First-principles data

| crystal | symmetry | system | functional | theoretical Eg [eV] |
|---|---|---|---|---|
| Be₄KLi₂NaP₄ | C2/m | - | r²SCAN | 1.53 |
| InSbSn | F4̄3m | lattice parameters set to InSnBi values | LDA | 0.00 |
| OsSi4P4 | P1 | +3% uniaxial strain along [010] | HSE06 | 2.19 |
| BeHgS2 | Cm | +1.5% biaxial strain in the (001) plane | HSE06 | 2.09 |